Simulation summary

1. amorphous In-Ga oxide (In:Ga = 1:2), Ga atom (bonded to 4 O; 2.77 Å from the defect) at interstitial H (charge -1; as H on metal; nearest metals Ga at 1.5 Å, Ga at 2.8 Å, Ga at 3.0 Å, Ga at 3.3 Å and In at 3.4 Å): LAK on r²SCAN geometries (remark: such values missed their lab check; a learned potential made the glass; usually not the lowest form at this charge) quadrupole coupling C_Q of ⁷¹Ga 20.1 MHz